Computed values

Compound & Symmetry & Functional & Phonon mean-free-path at a normalised accumulated thermal conductivity of 0.5 at room temperature (Peierls–Boltzmann equation, HSE06) [nm] & Fraction of the scattering of heat-carrying phonons arising from four-phonon (4ph) processes in an HSE06 Boltzmann transport calculation at room temperature [%] \\
\hline
Tl$_{2}$VO$_{3}$ & Pnma & HSE06 hybrid DFT & 1.9 & 22.3 \\